Computed values

Crystal  Symmetry  Case  Theory  Remark  Result
monoclinic Sn3GeSi2  Cm, No. 8  (0 1 0) facet, H-terminated 8.5 Å slab  DFT-PBEsol  -  electron affinity χ 3.54 eV
hexagonal Hf6RhSn2 intermetallic  P-62m, No. 189  Hf_Sn[0] defect, periodic cell with 27 atoms  BLYP  -  density of states within about 0.4 eV of the Fermi energy 0.885 states/eV per atom
hexagonal Ti4SiC2S  P-6m2, No. 187  (11-20) facet, film thickness 6.2 Å  r2SCAN+D3(BJ)-ATM  -  surface energy γ 2.65 J m-2
La2Au3Zn4Ga  P-4m2  Al substituting for Zn (site 1 of 3), 1 in 16  vdW-DF2  doubtful: it includes the strain energy of another functional's geometry  substitutional energy -0.44 eV
β-PbO2  -  (1 1 0) facet, film thickness 7.1 Å  DFT-r2SCAN  -  mean nearest-neighbor separation 2.126 Å; film thickness measured between the outermost atomic centers 6.660 Å; minimum nearest-neighbour distance 2.095 Å
rhombohedral lithium terbium selenide LiTbSe2  R-3m, No. 166  -  vdW-DF2  -  net magnetic moment μ 1.50 μB per atom
tetragonal Au2Ag intermetallic  I4/mmm, No. 139  Cd_Ag defect, sublattice concentration 1/9  MACE-MPA-0 (machine-learned potential)  -  substitutional energy -0.31 eV
orthorhombic TaMo2W6 intermetallic  Imm2, No. 44  -  EAM (force field)  -  bulk elastic modulus 279 GPa
orthorhombic ScZrZn2 intermetallic  Cmcm, No. 63  (0 1 0) facet, film thickness 9.3 Å  PET-OMAD-S (machine-learned potential)  -  surface energy γ 1.52 J m-2
hexagonal HfIrIn intermetallic  P-62m, No. 189  V_Hf[0] defect, periodic cell with 27 atoms  DFT-HSE06  -  density of states within about 0.4 eV of the Fermi energy 0.415 states/eV per atom
orthorhombic indium aluminum arsenide InAl2As3  Pmn2_1, No. 31  (1 0 0) facet, film thickness 12.3 Å  DFT-HSE06  -  calculated minimum vertical band gap 1.946 eV
monoclinic calcium manganese selenide Ca5MnSe6  C2/m, No. 12  Br_Se defect (site 2 of 2), sublattice concentration 1/18  r2SCAN0  -  net μ_spin per cell 14 μB; largest local spin magnetic moment μ_spin 4.719 μB